At the GGA-PBEsol level, tetragonal CaAu2In2(100) surface in I4/mmm (slab thickness = 4.3 Å) shows a surface energy γ of 0.80 J m⁻². At the MACE-MPA-0 (machine-learned potential) level, monoclinic FePd3Au(001) surface in C2/c (slab thickness = 9.0 Å) shows a surface energy γ of 1.25 J m⁻². According to GGA-PBEsol, the (100) surface of In4GaP4As in Imm2 (8.2 Å film) has a surface energy γ of 0.66 J m⁻². According to PET-OMAD-S (machine-learned potential), the (001) surface of PtCuAl4 in C2/m (21.1 Å film) has a surface energy γ of 1.83 J m⁻². According to EAM (force field), tetragonal NiAl2(100) surface in I4/mmm (slab thickness = 10.0 Å) has a surface energy γ of 1.37 J m⁻². At the r²SCAN level, tetragonal Cs2AuBr7(100) surface in I4/mmm (slab thickness = 15.9 Å) shows a surface energy γ of 0.10 J m⁻². According to BLYP, orthorhombic HfPdSb(010) surface in Pnma (slab thickness = 6.5 Å) (remark: doubtful: it includes the strain energy of another functional's geometry) has a surface energy γ of 0.45 J m⁻². At the MACE-MPA-0 (machine-learned potential) level, orthorhombic Nb3SiN(110) surface in Cmcm (slab thickness = 9.4 Å) shows a surface energy γ of 2.07 J m⁻². According to EAM (force field), the (110) surface of Pt4AuCu in P4/mmm (7.8 Å film) has a surface energy γ of 2.03 J m⁻². According to HSE, the (11-20) surface of LaRhCuZn in R3m (8.5 Å film) (remark: doubtful: it includes the strain energy of another functional's geometry) has a surface energy γ of 1.12 J m⁻². At the SevenNet-0 (machine-learned potential) level, tetragonal TaVO5(100) surface in P4/n (slab thickness = 3.4 Å) (remark: doubtful: the cell's symmetry or starting geometry may have kept it from a lower structure) shows a surface energy γ of 1.33 J m⁻². According to GGA-PBEsol, the (111) surface of PdIn2 in Fm-3m (11.0 Å film) has a surface energy γ of 0.89 J m⁻².